Simulation summary

With PET-OMat-S (machine-learned potential), we obtain for Y6Al2CrN3 (C2/m) (remark: not the ground state; doubtful: the cell and its end members may not have kept one structure) a mixing energy relative to Y₂CrN and Y₂AlN in the R-3m structure of -2.328 meV per atom.